Computed values

Formula	Symmetry	System	Theory	Result
Li4Mg3ZnAs4	P-43m, cubic	-	r2SCAN	direction-averaged hole mass mh (harmonic mean) 0.285 mₑ; mixing energy relative to LiMgAs and LiZnAs in the F-43m structure 11.75 meV per atom
Na2HfI6	R-3, rhombohedral	-	r2SCAN	direction-averaged hole mass mh (harmonic mean) 0.656 mₑ
RbKS5	Cm, monoclinic	cell parameters taken from RbKSe5	r2SCAN	lowest zone-center optical phonon frequency (negative if imaginary) 35.83 cm⁻¹; relative permittivity εr (electronic contribution, averaged over directions) 3.722; directionally averaged long-wavelength refractive index 1.929
LuLaO2	R-3m	-	MS0	D(E) averaged from about 0.2 eV below to about 0.2 eV above EF 0.184 states/eV per atom